At the DFT-r2SCAN level, a free-standing 4.28 nm thick (010) film of TiSi2 (Cmcm) (31 atomic layers, both faces Si-terminated and cut 1.99 Å above the next Ti layer, 300 K, current along [100]) (remark: not checked against measurements) shows a ballistic conductance per unit width at E − EF = -0.2 eV of 23.0 G₀/nm, a ballistic conductance per unit width at E − EF = -0.1 eV of 22.2 G₀/nm, a ballistic conductance per unit width at E − EF = +0.1 eV of 18.9 G₀/nm and a ballistic conductance per unit width at E − EF = +0.2 eV of 18.7 G₀/nm. At the PBEsol on HSE06 geometries level, Ti_Ge in α-quartz germania (P3121, trigonal) (charge +1, spin 1/2, about C1 symmetry, nucleus: O with 1 Ge at 1.85 Å and 1 Ti at 1.99 Å, with the most spin) (remark: a lower, rearranged state exists) shows a ¹⁷O isotropic hyperfine coupling constant of -17.4 MHz, a ¹⁷O anisotropic HFCC A_aniso (A∥ = A_iso + 2A_aniso) of -75.6 MHz, a ¹⁷O nuclear quadrupole coupling e²Qq/h of -5.93 MHz and a net unpaired spin inside the atomic Voronoi polyhedron of 0.525 electrons. According to DFT-HSE06, Se on O's site in α-TeO2 (P41212) (remark: not converged with the cell's size; the host's gap may be too narrow) has a (2+/4+) charge transition level above the VBM of 1.20 eV and a (2+/4+) charge transition level below the CBM of 2.99 eV. At the DFT-r2SCAN level, an In atom (with a share of the trapped electrons; neighbours O at 2.11, 2.16, 2.24 and 2.26 Å; nearest metal In at 2.98 Å; 3.97 Å from the defect) at interstitial H (charge -1; as a hydroxyl; nearest metals Zn at 2.7 Å, In at 2.7 Å, Zn at 2.8 Å, Zn at 3.1 Å and Zn at 3.1 Å) in amorphous In-Zn-O with In:Zn = 1:2 (remark: a learned potential made the glass; it may ionize in a larger cell; metals trap two of the electrons, and in HSE06 such forms are almost never as stable as charge +1; includes a lasting rearrangement of the glass) shows a defect-induced increase in the s-electron population of the atom's sphere of 0.11. At the DFT-PBEsol level, polar orthorhombic (Pca21) Hf0.5Zr0.5O2 with La on 12.5% of the cation sites, Ti on 6.25% of the cation sites and compensating vacancies on 3.12% of the O sites (stress-free, one quasi-random Hf13Zr13La4Ti2O62 cell, single domain, axis 1 the long one and 3 along the polarization as counted from fluorite) (remark: not checked against measurements) shows a d31 of 3.1 pm/V, a d32 of -2.3 pm/V, a d15 of 4.8 pm/V and a d24 of 13.7 pm/V. According to dielectric-dependent range-separated hybrid r2SCAN, the intralayer interstitial Mo_i in unsupported monolayer MoSi2N4 (remark: the same atoms are lower as another defect; such values missed their lab check) has a (0/+) charge transition level above the VBM of 0.98 eV, a (0/+) charge transition level below the CBM of 1.87 eV and an ε(+1/0) − E_vac of -5.04 eV. According to DFT-r2SCAN, a Ga atom (bonded to 4 O; 3.46 Å from the defect) at an O vacancy holding two H (charge +2; as one H on metal and a hydroxyl; the missing O was bonded to 3 Ga; nearest metals Ga at 1.9 Å, Ga at 2.3 Å, Ga at 2.5 Å, Ga at 2.7 Å and Ga at 2.9 Å) in amorphous-phase Ga2O3 (remark: not checked against measurements; a learned potential made the glass; without the cell's charged background, about 0.2 eV higher per unit of positive charge; with the core hole its sign may differ) has an initial-state gallium 1s core-electron binding energy minus its mean value in the film without defects of 0.22 eV and an initial-state gallium 1s core-electron binding energy minus that of the same atom without the defect of 0.11 eV. At the transition-state theory on r2SCAN+rVV10 level, the reaction Si-H* + WF6 → Si-WF5* + HF (ligand exchange on a hydrogen-ended surface) on 4H-SiC(0001), with one H on each top Si atom (0.98 nm² cell) (remark: not checked against measurements; a lower path may exist; on the hexagonally stacked one of this polytype's two terraces) shows a log_10 k(300 °C) for barrier crossing by the adsorbed reactant (k in s⁻¹) of -14.2 and a log_10 k(400 °C) for barrier crossing by the adsorbed reactant (k in s⁻¹) of -10.3. According to r2SCAN molecular dynamics, one impact of a neutral 50 eV Ar atom on (2×1)-reconstructed silicon (100) surface with one fluorine atom bonded to each dimer atom (θi = 0°, b = 1.28 Å from F at +1.5 Å and 1.26 Å from Si at 0 Å relative to the top, T_slab = 0 K, depth positive below the host's top atom and negative above) (remark: one trajectory, not a mean) has a projectile depth d(t = 27.9 fs) of -0.67 angstrom, a projectile depth d(t = 33.6 fs) of -0.08 angstrom, a projectile depth d(t = 34.9 fs) of 0.03 angstrom, a projectile depth d(t = 70.4 fs) of 1.29 angstrom, a projectile depth d(t = 159 fs) of 1.49 angstrom and a projectile depth d(t = 258 fs) of -0.95 angstrom. At the HSE06 on r2SCAN geometries level, an O atom (neighbours Ga at 1.82 Å (which has 4 O), Zn at 2.01 Å (3 O), Zn at 2.07 Å (4 O), Ga at 2.10 Å (5 O); 2.61 Å from the defect) at an O vacancy with one H 2.2 Å away (charge -1; as H on metal; the missing O was bonded to 1 Ga and 3 Zn; the metals nearest to the vacant site are Zn at 1.5 Å, Zn at 1.9 Å, Zn at 2.1 Å, Ga at 2.3 Å and Ga at 3.4 Å) in amorphous Ga-Zn-O with Ga:Zn = 1:1 (remark: such values missed their lab check; a learned potential made the glass; the structure isn't a minimum in HSE06; metals trap two of the electrons) shows a ¹⁷O C_Q of -3.92 MHz and an asymmetry ηQ of the quadrupole coupling tensor of 0.06. At the LAK with a full core hole on r2SCAN geometries level, an O atom (neighbours Zn at 1.90 Å (which has 4 O), Zn at 1.92 Å (4 O), Zn at 1.99 Å (4 O), In at 2.19 Å (5 O)) in a-InGaZnO (In:Ga:Zn = 2:1:3) (defect-free, melt-quenched sample 7, broadened by 1 eV, energy scale aligned to the experimental peak of ZnO) (remark: not checked against measurements; a learned potential made the glass) shows an O K-edge peak absorption cross section (single peak) of 1.13 Mb. According to DFT-r2SCAN, a •N≡Ga3 dangling bond with an added H, near the interface of Si3N4 on GaN(1-100) (0.8 Å from interface 1 on the GaN side) (remark: one site in one model; a lower structure may be missing; not checked against measurements) has a H binding energy Eb (free-atom reference, positive if bound, EF at the GaN CBM) of 3.42 eV.